## Mn₇V₆ (No. 166)
r2SCAN meta-GGA results
ρλ product along the least favorable axis: 24.0 ×10⁻¹⁶ Ω m²
transport spin polarisation: 16 %

## NpNiRbSe₃ (No. 11)
r2SCAN+rVV10 results
DOS at the Fermi level: 0.27 per eV per atom

## Ru₂BaNaO₈ (No. 12)
r2SCAN meta-GGA results
volume: 16.4 Å3/atom

## HfSc₃GeSi₇ (No. 25)
r2SCAN meta-GGA results
N(E_F) with SOC: 0.29 per eV per atom